Computed values

Task: estimate the r2SCAN meta-GGA result for the strontium palladium oxide SrPd3O6 (Cmmm).
Answer: rms vibrational amplitude of O in the a direction at 298 K 0.067 Å, rms displacement u_rms of O along [010] at T = 298 K 0.069 Å and rms displacement of O along c at 298 K 0.080 Å

Task: estimate the r2SCAN+rVV10 result for Cs2Ge2S5 (C2/c).
Answer: rms vibrational amplitude of Cs in the a direction at 298 K 0.183 Å, rms displacement u_rms of Cs along [010] at T = 298 K 0.182 Å, rms displacement of Cs along c at 298 K 0.168 Å, rms vibrational amplitude of Ge in the a direction at 298 K 0.141 Å, rms displacement u_rms of Ge along [010] at T = 298 K 0.138 Å and rms displacement of Ge along c at 298 K 0.141 Å

Q: What does r2SCAN meta-GGA give for SrYO(BO3) (Pnma)?
A: The rms vibrational amplitude of Sr in the a direction at 298 K is 0.075 Å, the rms displacement u_rms of Sr along [010] at T = 298 K is 0.082 Å, the rms displacement of Sr along c at 298 K is 0.079 Å, the rms vibrational amplitude of Y in the a direction at 298 K is 0.069 Å, the rms displacement u_rms of Y along [010] at T = 298 K is 0.069 Å and the rms displacement of Y along c at 298 K is 0.077 Å.

Task: estimate the r2SCAN meta-GGA result for Zr3TaC4 (Cmmm).
Answer: rms vibrational amplitude of C in the a direction at 298 K 0.059 Å, rms displacement u_rms of C along [010] at T = 298 K 0.059 Å and rms displacement of C along c at 298 K 0.059 Å

Q: What does r2SCAN meta-GGA give for ScAlO3 perovskite (Pnma)?
A: The rms vibrational amplitude of O in the a direction at 298 K is 0.062 Å, the rms displacement u_rms of O along [010] at T = 298 K is 0.067 Å and the rms displacement of O along c at 298 K is 0.064 Å.

Q: What does r2SCAN meta-GGA give for Ba3Fe2O5Te (P4/mmm)?
A: The rms displacement of Te along c at 298 K is 0.104 Å and the rms vibrational amplitude of tellurium in a direction perpendicular to c at 298 K is 0.085 Å.

Task: estimate the r2SCAN+rVV10 result for K2AuAsS4 (P21/m).
Answer: rms vibrational amplitude of K in the a direction at 298 K 0.190 Å, rms displacement u_rms of K along [010] at T = 298 K 0.190 Å, rms displacement of K along c at 298 K 0.151 Å, rms vibrational amplitude of Au in the a direction at 298 K 0.167 Å, rms displacement u_rms of Au along [010] at T = 298 K 0.167 Å and rms displacement of Au along c at 298 K 0.147 Å

Task: estimate the r2SCAN meta-GGA result for wollastonite (CaSiO3) (P-1).
Answer: rms vibrational amplitude of Ca in the a direction at 298 K 0.081 Å, rms displacement u_rms of Ca along [010] at T = 298 K 0.077 Å, rms displacement of Ca along c at 298 K 0.082 Å, rms vibrational amplitude of Si in the a direction at 298 K 0.070 Å, rms displacement u_rms of Si along [010] at T = 298 K 0.065 Å and rms displacement of Si along c at 298 K 0.069 Å

Q: What does r2SCAN meta-GGA give for BaB4S7 (Pmn21)?
A: The rms vibrational amplitude of Ba in the a direction at 298 K is 0.101 Å, the rms displacement u_rms of Ba along [010] at T = 298 K is 0.097 Å, the rms displacement of Ba along c at 298 K is 0.098 Å, the rms vibrational amplitude of B in the a direction at 298 K is 0.078 Å, the rms displacement u_rms of B along [010] at T = 298 K is 0.077 Å and the rms displacement of B along c at 298 K is 0.078 Å.

Q: What does r2SCAN+rVV10 give for the strontium calcium zinc antimonide SrCaZnSb2 (Cmc21)?
A: The rms vibrational amplitude of Zn in the a direction at 298 K is 0.102 Å, the rms displacement u_rms of Zn along [010] at T = 298 K is 0.118 Å, the rms displacement of Zn along c at 298 K is 0.126 Å, the rms vibrational amplitude of Sb in the a direction at 298 K is 0.087 Å, the rms displacement u_rms of Sb along [010] at T = 298 K is 0.095 Å and the rms displacement of Sb along c at 298 K is 0.111 Å.

Task: estimate the r2SCAN meta-GGA result for Tm2Cu(SO4)2(TeO3)2 (P-1).
Answer: rms vibrational amplitude of O in the a direction at 298 K 0.102 Å, rms displacement u_rms of O along [010] at T = 298 K 0.102 Å and rms displacement of O along c at 298 K 0.101 Å

Task: estimate the r2SCAN meta-GGA result for the lithium lead oxide Li2PbO3 (C2/c).
Answer: rms vibrational amplitude of Li in the a direction at 298 K 0.176 Å, rms displacement u_rms of Li along [010] at T = 298 K 0.135 Å, rms displacement of Li along c at 298 K 0.212 Å, rms vibrational amplitude of Pb in the a direction at 298 K 0.082 Å, rms displacement u_rms of Pb along [010] at T = 298 K 0.070 Å and rms displacement of Pb along c at 298 K 0.070 Å

Task: estimate the r2SCAN meta-GGA result for the zirconium manganese phosphide ZrMnP (Pnma).
Answer: rms vibrational amplitude of Zr in the a direction at 298 K 0.057 Å, rms displacement u_rms of Zr along [010] at T = 298 K 0.057 Å, rms displacement of Zr along c at 298 K 0.057 Å, rms vibrational amplitude of Mn in the a direction at 298 K 0.061 Å, rms displacement u_rms of Mn along [010] at T = 298 K 0.067 Å and rms displacement of Mn along c at 298 K 0.060 Å

Task: estimate the r2SCAN meta-GGA result for the silver magnesium indium sulfide AgMg2InS4 (I-42m).
Answer: rms displacement of S along c at 298 K 0.115 Å and rms vibrational amplitude of sulfur in a direction perpendicular to c at 298 K 0.113 Å

Task: estimate the r2SCAN+U result for KVOF3 (Pnma).
Answer: rms vibrational amplitude of O in the a direction at 298 K 0.181 Å, rms displacement u_rms of O along [010] at T = 298 K 0.139 Å, rms displacement of O along c at 298 K 0.104 Å, rms vibrational amplitude of F in the a direction at 298 K 0.114 Å, rms displacement u_rms of F along [010] at T = 298 K 0.109 Å and rms displacement of F along c at 298 K 0.142 Å

Q: What does r2SCAN meta-GGA give for olivine Mn2GeS4?
A: The rms vibrational amplitude of Mn in the a direction at 298 K is 0.115 Å, the rms displacement u_rms of Mn along [010] at T = 298 K is 0.115 Å, the rms displacement of Mn along c at 298 K is 0.111 Å, the rms vibrational amplitude of Ge in the a direction at 298 K is 0.093 Å, the rms displacement u_rms of Ge along [010] at T = 298 K is 0.095 Å and the rms displacement of Ge along c at 298 K is 0.078 Å.